## (Ba, Zr) co-substituted perovskite SrTiO3 (2 Ba on Sr sites and 2 Zr on Ti sites per 8 formula units), one SQS, stress-free, space group Cc, pseudocubic axes a ≤ b ≤ c, single domain at 0 K and fixed strain
LDA results
remark: the same calculation in r2SCAN+rVV10 missed its lab check; the cell is polar, so this may be a frozen ferroelectric's response; omits the quantum motion that keeps real SrTiO3 non-polar
mean static dielectric constant ε_0: 83.0
static dielectric constant ε_0 in the a direction: 97.3
static dielectric constant along b: 97.3
ε_c(0): 54.4

## polar orthorhombic Hf0.5Zr0.5O2 (space group Pca2_1) with 9.38% of the cations replaced by Al and 9.38% by V, fully relaxed, single Hf13Zr13Al3V3O64 SQS
PBEsol results
remark: linear only in small fields
average low-frequency dielectric constant at constant strain: 32.5
static relative permittivity ε_r along the long axis a at constant strain: 32.6
static dielectric tensor component ε_22 at constant strain: 30.7
κ along the polar axis c (static, fixed strain): 34.0

## perovskite BaTiO3 with 4 Sr for Ba and 4 Zr for Ti in 8 formula units, one quasi-random cell, stress-free, space group P1, pseudocubic axes a ≤ b ≤ c, single domain at 0 K and fixed strain
LDA results
remark: the same calculation in r2SCAN+rVV10 missed its lab check; the cell is polar, so this may be a frozen ferroelectric's response
mean static dielectric constant ε_0: 62.9
static dielectric constant ε_0 in the a direction: 71.2
static dielectric constant along b: 57.7
ε_c(0): 59.8

## Hf0.5Zr0.5O2 in the tetragonal P42/nmc structure with K replacing 6.25% of the cations, charge-balanced by vacancies on 4.69% of the O sites, fully relaxed, single Hf15Zr15K2O61 SQS
HSE06 results
remark: the same calculation in r2SCAN+rVV10 missed its lab check; the tetragonal cell is distorted, and is tetragonal only on average
average low-frequency dielectric constant at constant strain: 30.0
smallest principal value of ε_r^S (static): 23.7
intermediate principal value of the clamped static dielectric tensor: 27.4
largest principal static relative permittivity ε^S: 38.8

## tetragonal P42/nmc ZrO2 co-doped with V on 3.12% of cation sites and N on 1.56% of anion sites, fully relaxed, single Zr31VO63N SQS
PBEsol results
remark: the same calculation in r2SCAN+rVV10 missed its lab check
average low-frequency dielectric constant at constant strain: 48.1
smallest principal value of ε_r^S (static): 20.7
intermediate principal value of the clamped static dielectric tensor: 61.3
largest principal static relative permittivity ε^S: 62.2

## polar orthorhombic (space group No. 29) Hf0.5Zr0.5O2 co-substituted with Al (6.25% of cation sites) and Ti (3.12% of cation sites) plus compensating O-site vacancies (1.56% of O sites), fully relaxed, single Zr15Hf14Al2TiO63 SQS
HSE06 results
average low-frequency dielectric constant at constant strain: 26.4
static relative permittivity ε_r along the long axis a at constant strain: 20.0
static dielectric tensor component ε_22 at constant strain: 27.6
κ along the polar axis c (static, fixed strain): 31.5